## Au2ZrAl (space group Fm-3m)
r2SCAN results
E_form: -0.59 eV atom⁻¹

## rhombohedral potassium hexafluoroarsenate(V), compare: mixture
PBEsol results
Eg (PBEsol): 5.30 eV

## AuAsTe (space group P212121), compare: mixture
RPBE results
volume calculated with the RPBE functional: 43.06 Å3/atom
energy of formation E_f at the RPBE level: -0.077 eV atom⁻¹

## Ca-Pd-Sn compound Ca2PdSn (space group Fm-3m)
PBE results
E_form: -0.60 eV atom⁻¹